{"compound": "Zr3Al3C (zirconium aluminum carbide)", "space_group": "Fd-3m", "system": "interstitial phosphorus", "method": "r²SCAN", "remark": "with one C atom pushed out of its site, with the framework broken", "Eb of one added P atom [eV]": 1.87}